Computed values

Compound; System; Theory; Remark; Result
Ru(0001)-(1×1)-H with H in all fcc hollows; "C atom (in C4H9O; bonded to 2 H and 2 C; one of 2 alike) of reacted butanal (turned into C4H9O (with H from the slab, on Ru)), adsorbed at an areal density of 0.99/nm²"; PBEsol ΔSCF on r2SCAN+rVV10 geometries; "not checked against measurements; other products may be lower; the hole is probably overscreened in this small cell"; core-level C 1s binding-energy shift (relative to C bonded to 2 H and 2 C in gaseous butanal, 1.52 and 1.52 Å from its heavy neighbours, after adding the adsorbate-free surface's work function) -1.24 eV
dimerized Si(100) (2×1) with a monolayer of H, one on each dimer atom; "C atom (in C3H9Si; bonded to 3 H and Si; one of 3 alike) of the adsorbed product of the step Si-H* + SiMe3(NMe2) → Si-SiMe3* + HNMe2, adsorbed at an areal density of 0.85/nm²"; PBEsol ΔSCF on r2SCAN+rVV10 geometries; "not checked against measurements; the product may have lower forms"; core-level C 1s binding-energy shift (relative to C bonded to 3 H and Si in gaseous SiMe3(NMe2)) -1.08 eV
bare Mo(110); "C atom (in C4F4; bonded to 2 C, and to 3 Mo of the surface) of reacted hexafluorobutadiene (split into C4F4 (on Mo) and 2 × F (on Mo)), coverage 0.89 per nm²"; PBEsol ΔSCF on r2SCAN+rVV10 geometries; "not checked against measurements; other products may be lower"; core-level C 1s binding-energy shift (relative to C bonded to 2 C and F in gaseous C4F6, after adding the adsorbate-free surface's work function) -5.50 eV
(101) face of alpha-cristobalite SiO2 carrying 4.9 hydroxyls per square nanometre as single silanols; "C atom (in C7H13HfN2; bonded to H, 2 C and Hf; one of 5 alike) of the adsorbed product of the step O-Hf(C5H5)(NMe2)2* + NH3 → O-Hf(C5H5)(NH2)(NMe2)* + HNMe2 (earlier: HfCp(NMe2)3 binds at O-H and loses NMe2 as HNMe2), adsorbed at an areal density of 0.61/nm²"; PBEsol ΔSCF on r2SCAN+rVV10 geometries; "not checked against measurements; the product may have lower forms"; core-level C 1s binding-energy shift (relative to C bonded to H, 2 C and Hf in gaseous HfCp(NMe2)3) 0.62 eV
monoclinic zirconium oxide; C–Si defect pair (C_O–Si_Zr), charge -2, on the O site with 4 Zr at 2.15 to 2.27 Å, atom: C with 1 Si at 1.81 Å and 3 Zr at 2.24 to 2.25 Å, part of the defect; HSE06 ΔSCF on r2SCAN geometries; such values missed their lab check; core-level C 1s binding-energy shift (relative to interstitial C at charge +4) -11.95 eV
adsorbate-free Ir (111) facet; "C atom (in C8H13Pt; bonded to 3 H and Pt; one of 2 alike) of the adsorbed product of the step Pt(MeCp)Me3 → Pt(MeCp)Me2* + Me*, adsorbed at an areal density of 0.98/nm²"; PBEsol ΔSCF on r2SCAN+rVV10 geometries; "not checked against measurements; the product may have lower forms"; core-level C 1s binding-energy shift (relative to C bonded to 3 H and Pt in gaseous Pt(MeCp)Me3, after adding the adsorbate-free surface's work function) -0.64 eV
beta-trisilicon tetranitride; C–O defect pair (C_Si–O_N), charge +1, on the N site with 3 Si at 1.73 Å, atom: C with 3 N at 1.38 to 1.40 Å, part of the defect; r2SCAN ΔSCF; "such values missed their lab check; less sure, as charge may have moved towards the hole"; "core-level C 1s binding-energy shift (relative to C on Si's site at charge 0) -0.02 eV; final-state (screening) part of the C 1s shift (relative to C on Si's site at charge 0) -0.17 eV"
clean monoclinic HfO2(001) surface; "C atom (in C2H3O; bonded to 3 H and C) of reacted acetic acid (split into C2H3O (on Hf and O) and OH (on Hf)), adsorbed at an areal density of 0.95/nm²"; PBEsol ΔSCF on r2SCAN+rVV10 geometries; "not checked against measurements; the surface is metastable, as it has a lower form; other products may be lower"; core-level C 1s binding-energy shift (relative to C bonded to 3 H and C in gaseous AcOH) -0.49 eV
bare NiAl(110); C atom (bonded to F, and to 2 Ni and 2 Al of the surface) of intact adsorbed CF, coverage 1.08 per nm²; RPBE ΔSCF on r2SCAN+rVV10 geometries; "not checked against measurements; at best metastable, as a reacted form is lower"; core-level C 1s binding-energy shift (relative to C bonded to 4 H in gaseous CH4, after adding the adsorbate-free surface's work function) -1.73 eV
bare NiSi (010) substrate (Pnma axes, b < a, c); "C atom (in C2H6ClSi; bonded to 3 H and Si; one of 2 alike) of reacted SiMe2Cl2 (split into C2H6ClSi (on Ni and Si) and Cl (on Si)), adsorbed at an areal density of 0.89/nm²"; r2SCAN ΔSCF on r2SCAN+rVV10 geometries; "not checked against measurements; the thin slab distorts; the surface is metastable, as it has a lower form; other products may be lower"; "core-level C 1s binding-energy shift (relative to C bonded to 3 H and Si in gaseous SiMe2Cl2, after adding the adsorbate-free surface's work function) -1.69 eV; initial-state part of the C 1s shift (relative to C bonded to 3 H and Si in gaseous SiMe2Cl2, after adding the adsorbate-free surface's work function) 0.18 eV; final-state (screening) part of the C 1s shift (relative to C bonded to 3 H and Si in gaseous SiMe2Cl2, after adding the adsorbate-free surface's work function) -1.87 eV"
SiO2 on the {0001} faces of 4H-SiC (structural model 4); "C atom (bonded to 3 C at 1.57 to 1.58 Å; 0.0 Å from the defect's centre; 1.1 Å into the 4H-SiC from the interface at the Si face (0001) of 4H-SiC) at a C dangling bond (backed by three C, a C on a Si site of the top layer) (charge 0; spin moment 1 μB; 1.1 Å into the 4H-SiC from the interface at the Si face (0001) of 4H-SiC) in a stack"; HSE06 ΔSCF; "atoms' shifts narrowly missed their lab check; one small model of the interface; the mean of any spin-split line"; core-level C 1s binding-energy shift (relative to the mean line inside the 4H-SiC without the defect) 2.40 eV
Si-terminated bare CoSi2(111) surface (outermost trilayer Si-Co-Si); "C atom (in C2H3O; bonded to O and C, and to Co of the surface) of reacted acetic acid (split into C2H3O (on Co and Si) and OH (on Si)), adsorbed at an areal density of 0.91/nm²"; RPBE ΔSCF on r2SCAN+rVV10 geometries; "not checked against measurements; other products may be lower"; core-level C 1s binding-energy shift (relative to C bonded to 2 O and C in gaseous AcOH, after adding the adsorbate-free surface's work function) -4.83 eV
bare α-Al2O3(0001); "C atom (in C6H18N3Zr; bonded to 3 H and N; C-N 1.47 Å; one of 5 alike) of reacted ZrCp(NMe2)3 (split into C6H18N3Zr (on Al and O) and C5H5 (on Al)), coverage 0.73 per nm²"; r2SCAN ΔSCF on r2SCAN+rVV10 geometries; "not checked against measurements; other products may be lower"; "core-level C 1s binding-energy shift (relative to C bonded to 3 H and N in gaseous ZrCp(NMe2)3) 0.08 eV; initial-state part of the C 1s shift (relative to C bonded to 3 H and N in gaseous ZrCp(NMe2)3) 0.82 eV; final-state (screening) part of the C 1s shift (relative to C bonded to 3 H and N in gaseous ZrCp(NMe2)3) -0.74 eV"
bare RuAl(110); "C atom (bonded to H and 2 C; one of 4 alike) of intact adsorbed MgCp2, coverage 1.00 per nm²"; r2SCAN ΔSCF on r2SCAN+rVV10 geometries; "not checked against measurements; partly dissociated, with a bond stretched by over 18%; at best metastable, as a reacted form is lower"; "core-level C 1s binding-energy shift (relative to C bonded to H, 2 C and Mg in gaseous MgCp2, after adding the adsorbate-free surface's work function) -1.33 eV; initial-state part of the C 1s shift (relative to C bonded to H, 2 C and Mg in gaseous MgCp2, after adding the adsorbate-free surface's work function) 1.41 eV; final-state (screening) part of the C 1s shift (relative to C bonded to H, 2 C and Mg in gaseous MgCp2, after adding the adsorbate-free surface's work function) -2.74 eV"
amorphous InGaZnO4 with a surface OH density of 6.9 nm⁻²; "C atom (bonded to H, 2 C and Mg; C-C 1.39 to 1.47 Å, C-Mg 2.56 Å) of intact adsorbed MgCp2, adsorbed at an areal density of 0.86/nm²"; r2SCAN ΔSCF on r2SCAN+rVV10 geometries; "not checked against measurements; one small patch, and a learned potential made the glass; the surface is metastable, as it has a lower form; partly dissociated, with a bond stretched by over 18%; a bond of the surface opens"; "core-level C 1s binding-energy shift (relative to C bonded to H, 2 C and Mg in gaseous MgCp2) -1.21 eV; initial-state part of the C 1s shift (relative to C bonded to H, 2 C and Mg in gaseous MgCp2) 0.12 eV; final-state (screening) part of the C 1s shift (relative to C bonded to H, 2 C and Mg in gaseous MgCp2) -1.33 eV"
TiO2(001) (anatase, hydroxylated, terminal OH at 4.7 nm⁻²); "C atom (in C11H24HfN3; bonded to 3 H and N; one of 6 alike) of reacted HfCp(NMe2)3 (turned into C11H24HfN3 (with H from the slab, on O)), adsorbed at an areal density of 0.78/nm²"; HSE06 ΔSCF on r2SCAN+rVV10 geometries; "not checked against measurements; the real surface's full reconstruction is left out; other products may be lower"; core-level C 1s binding-energy shift (relative to C bonded to 3 H and N in gaseous HfCp(NMe2)3) -0.02 eV